First-principles data

Formula & Symmetry & System & Method & Substitutional energy [eV] \\
\hline
Ge3Si3N8 & P-6 & In substituting for Si, 1 in 6 & DFT (PBEsol) & 5.6 \\